Within harmonic transition-state theory on rev-vdW-DF2, ZnF* + * → Zn* + F* on Rh(111), with * a surface site (remark: this method missed its lab check on barriers) is found to have a log10 of the forward rate constant in s⁻¹ (200 °C) of 5.0, a log10 of the forward rate constant in s⁻¹ (300 °C) of 6.2, a log10 of the forward rate constant in s⁻¹ (400 °C) of 7.1 and a log10 of the backward rate constant in s⁻¹ (300 °C, per site at unit coverages) of 11.9.
CH₂C(C)O(a) → CH₂CO(a) + C(a) on the ruthenium (101̄5) surface was studied in harmonic transition-state theory on r²SCAN+rVV10//rev-vdW-DF2 (remark: the same calculation in rev-vdW-DF2 missed its lab check on barriers), where its log10 of the forward rate constant in s⁻¹ (200 °C) equals -1.9, its log10 of the forward rate constant in s⁻¹ (300 °C) equals 0.9, its log10 of the forward rate constant in s⁻¹ (400 °C) equals 2.8 and its log10 of the backward rate constant in s⁻¹ (300 °C, per site at unit coverages) equals 4.4.
the dissociation of adsorbed C₂H₅ to adsorbed C₂H₄ and H on Sc/Si-terminated ScSi(010) (unit cell with c < a < b) was studied in harmonic transition-state theory on r²SCAN+rVV10//rev-vdW-DF2 (remark: the same calculation in rev-vdW-DF2 missed its lab check on barriers), where its log10 of the forward rate constant in s⁻¹ (200 °C) equals 4.2, its log10 of the forward rate constant in s⁻¹ (300 °C) equals 5.9, its log10 of the forward rate constant in s⁻¹ (400 °C) equals 7.0 and its log10 of the backward rate constant in s⁻¹ (300 °C, per site at unit coverages) equals 8.2.
Within harmonic transition-state theory on RPBE//rev-vdW-DF2, the reaction Ti(CH3NCH2)(N(CH3)2)3* → Ti(N(CH3)2)3* + CH3NCH2* on Si-terminated C49-TiSi2(021) (axes a < c < b) (remark: the saddle has no imaginary mode on a rigid slab; the barrier may be too low, as DFT didn't follow the whole path) is found to have a log10 of the forward rate constant in s⁻¹ (200 °C) of -1.9, a log10 of the forward rate constant in s⁻¹ (300 °C) of 0.6, a log10 of the forward rate constant in s⁻¹ (400 °C) of 2.4 and a log10 of the backward rate constant in s⁻¹ (300 °C, per site at unit coverages) of -2.1.